We ran HSE on Cu2AlBO4 in I-4 and found that its theoretical Eg^dir is 2.33 eV. We ran DD-RSH-CAM on pyrochlore erbium hafnate (remark: 4f levels left out) and found that its theoretical DD-RSH-CAM minimum direct gap minus fundamental gap is 0.04 eV. When Sb8Te9 in R-3m is calculated with HSE, the theoretical Eg^dir is 0.07 eV and the theoretical band-gap energy (incl. SOC) is 0.00 eV. When hafnium(I) chloride (HfCl) in #166 is calculated with r²SCAN, the heat of formation is -1.48 eV/atom. When In₄Se₃S₂ in #12 is calculated with r²SCAN+rVV10, the heat of formation is -0.61 eV/atom. When Bi3TaO7 in C2221 is calculated with HSE06 with spin-orbit coupling where it matters, at 300 K, the n-type DOS effective mass md* at the HSE06 level is 2.79 m₀. When melilite-type Ba₂MnGe₂O₇ is calculated with HSE, the net spin moment is 0.00 μ_B/atom. We ran r²SCAN+rVV10 on gadolinium arsenide (Gd₄As₃) in #220 and found that its volume is 24.2 Å³/atom.